Crystal; Symmetry; System; Functional; Result
KCsH2Br4; I422, tetragonal; -; DFT (PBEsol); "lowest optical phonon at the zone centre (negative if imaginary) 24.28 cm⁻¹; mean electronic relative permittivity 2.903; long-wavelength refractive index (mean over directions) 1.704; birefringence (extraordinary less ordinary index) -0.175"
Nb4Pd; C2/m; -; r2SCAN meta-GGA; lowest optical phonon at the zone centre (negative if imaginary) 79.44 cm⁻¹
IrV; Pmma, orthorhombic; -; HSE06 hybrid DFT; lowest optical phonon at the zone centre (negative if imaginary) -95.41 cm⁻¹
Mg2CdZnO4; R3m; -; DFT (PBEsol); "lowest optical phonon at the zone centre (negative if imaginary) 95.78 cm⁻¹; mean electronic relative permittivity 4.586; long-wavelength refractive index (mean over directions) 2.141; birefringence (extraordinary less ordinary index) -0.017"
Pb2Cs2I2Cl3Br; Amm2, orthorhombic; [100]–[001] shear strain: +3.6%; r2SCAN meta-GGA; lowest optical phonon at the zone centre (negative if imaginary) 11.71 cm⁻¹
Hf2ZrN; Cmmm; -1.2% uniaxial strain along [010]; HSE06 hybrid DFT; lowest optical phonon at the zone centre (negative if imaginary) 121.4 cm⁻¹
In3GaN2As2; Cm; -0.5% biaxial strain in the (010) plane; PET-MAD-S 1.6+D3(BJ) (machine-learned potential); lowest optical phonon at the zone centre (negative if imaginary) 53.40 cm⁻¹
CaAuAg3; I4mm; -; r2SCAN meta-GGA; lowest optical phonon at the zone centre (negative if imaginary) 69.42 cm⁻¹